With DFT-r2SCAN, we obtain for P-doped Si3Ge (P-4m2, 2.08% of Si sites substituted, 7.5×10²⁰ cm⁻³) (ordered alloy, periodic array of neutral dopants, site beside 4 Si, at the undoped r2SCAN lattice, site symmetry -42m, no spin-orbit coupling) (remark: not checked against measurements; another form is close in energy, and other methods may prefer it) a band velocity relative to the undoped band's (corrected for the array's band folding, at the Fermi surface) of 0.97, a spectral weight kept by the unfolded band (at the Fermi surface) of 96 %, a share of the band on P (at the Fermi surface) of 4.6 % and a share of the band on the replaced atom before doping (at the Fermi surface) of 1.6 %. Calculations on GaAs (F-43m) with 6.25% of the Ga atoms replaced by Be (1.4×10²¹ cm⁻³) (periodic charge-neutral doping, pristine r2SCAN lattice constants, SOC not included) with LAK on r2SCAN geometries (remark: not checked against measurements) yield a band velocity relative to the undoped band's (corrected for the array's band folding, at the Fermi surface) of 0.98, a spectral weight kept by the unfolded band (at the Fermi surface) of 98 %, a share of the band on Be (at the Fermi surface) of 1.6 % and a share of the band on the replaced atom before doping (at the Fermi surface) of 1.8 %. Calculations on hexagonal ZnO (P63mc) with Hf substituting for 2.78% of the Zn atoms (1.2×10²¹ cm⁻³) (periodic charge-neutral doping, pristine r2SCAN lattice constants, SOC not included) with HSE06 on r2SCAN geometries (remark: not checked against measurements) yield a band velocity relative to the undoped band's (corrected for the array's band folding, at the Fermi surface) of 1.03, a spectral weight kept by the unfolded band (at the Fermi surface) of 98 %, a share of the band on Hf (at the Fermi surface) of 1.3 % and a share of the band on the replaced atom before doping (at the Fermi surface) of 1.2 %. Calculations on hexagonal ZnO (P63mc) with La substituting for 2.78% of the Zn atoms (1.2×10²¹ cm⁻³) (periodic charge-neutral doping, pristine r2SCAN lattice constants, SOC not included) with DFT-r2SCAN (remark: not checked against measurements) yield a band velocity relative to the undoped band's (corrected for the array's band folding, at the Fermi surface) of 0.99, a spectral weight kept by the unfolded band (at the Fermi surface) of 94 %, a share of the band on La (at the Fermi surface) of 1.4 % and a share of the band on the replaced atom before doping (at the Fermi surface) of 1.2 %. Calculations on Mo-doped ZnO (P63mc, 2.08% of Zn sites substituted, 8.8×10²⁰ cm⁻³) (periodic charge-neutral doping, pristine r2SCAN lattice constants, SOC not included) with DFT-r2SCAN (remark: not checked against measurements) yield a band velocity relative to the undoped band's (corrected for the array's band folding, at the Fermi surface) of 0.96, a spectral weight kept by the unfolded band (at the Fermi surface) of 95 %, a share of the band on Mo (at the Fermi surface) of 1.7 % and a share of the band on the replaced atom before doping (at the Fermi surface) of 0.9 %. Calculations on P-doped Si3Ge (P-4m2, 6.25% of Ge sites substituted, 7.5×10²⁰ cm⁻³) (long-range-ordered alloy, regularly spaced neutral dopants, constrained to the pristine r2SCAN cell, no SO coupling) with LAK on r2SCAN geometries (remark: not checked against measurements) yield a band velocity relative to the undoped band's (corrected for the array's band folding, at the Fermi surface) of 0.98, a spectral weight kept by the unfolded band (at the Fermi surface) of 96 %, a share of the band on P (at the Fermi surface) of 4.0 % and a share of the band on the replaced atom before doping (at the Fermi surface) of 1.6 %. With HSE06 on r2SCAN geometries, we obtain for Si3Ge (P-4m2) at a substitutional In doping level of 1.5×10²¹/cm³ (4.17% of Si positions) (ordered alloy, periodic array of neutral dopants, site beside 2 Si and 2 Ge, at the undoped r2SCAN lattice, site symmetry mm2, no spin-orbit coupling) (remark: not checked against measurements; another form is close in energy, and other methods may prefer it; the mass is rough, as the band is strongly mixed) a band velocity relative to the undoped band's (corrected for the array's band folding, at the Fermi surface) of 1. Calculations on cubic In2O3 (Ia-3) doped with 1.9×10²¹ cm⁻³ Sn (6.25% of the In sites) (ordered array of neutral impurities, 6 nearest-neighbor O, pure host's r2SCAN lattice, local symmetry -3, spin-orbit coupling neglected) with DFT-r2SCAN (remark: not checked against measurements; another form is close in energy, and other methods may prefer it) yield a band velocity relative to the undoped band's (corrected for the array's band folding, at the Fermi surface) of 1, a spectral weight kept by the unfolded band (at the Fermi surface) of 98 %, a share of the band on Sn (at the Fermi surface) of 4.0 % and a share of the band on the replaced atom before doping (at the Fermi surface) of 3.5 %.